ScInAl2N4 (I-4), +2% biaxial strain in the (001) plane, other dimensions held by PBE -> mean distance to the nearest neighbour 1.999 Å, shortest distance from In to its first shell of neighbours 2.217 Å, longest distance from In to its first shell of neighbours 2.217 Å
orthorhombic CuSbF2Br2 (Pmn21), in the CuSbF2Cl2 lattice by PBE+D3(BJ) -> mean distance to the nearest neighbour 2.262 Å, mean distance from the Br site to its first shell of neighbours 2.486 Å
TiMo3S4Se4 (Pmm2), +3% biaxial strain in the (010) plane, other dimensions held by r2SCAN+rVV10 -> mean distance to the nearest neighbour 2.493 Å, shortest distance from Mo to its first shell of neighbours 2.455 Å, longest distance from Mo to its first shell of neighbours 2.546 Å
TeO2 (P43212), +1.6% biaxial strain in the (001) plane, other dimensions held by PBE -> mean distance to the nearest neighbour 1.908 Å, shortest distance from O to its first shell of neighbours 1.908 Å, longest distance from O to its first shell of neighbours 1.908 Å
hafnium tin sulfide HfSnS4, 2D slab by PBE -> mean distance to the nearest neighbour 2.565 Å, height between the outermost atoms 2.926 Å, lattice constant a 3.662 Å, lattice constant b 6.437 Å, mean distance from the Hf site to its 6 nearest neighbours 2.573 Å
PbGe (F-43m), on the lattice of SnGe by PBE -> mean distance to the nearest neighbour 2.691 Å, mean distance from the Pb site to its 4 nearest neighbours 2.691 Å
hcp ruthenium metal, (10-10)-plane biaxial strain: +1.5%, cell clamped out of plane by r²SCAN -> mean distance to the nearest neighbour 2.672 Å, shortest distance from Ru to its first shell of neighbours 2.672 Å, longest distance from Ru to its first shell of neighbours 2.749 Å
Ta3Nb2C5 (Cm), on the lattice of Ta3Nb2N5 by PBEsol -> mean distance to the nearest neighbour 2.212 Å, mean distance from the C site to its 6 nearest neighbours 2.216 Å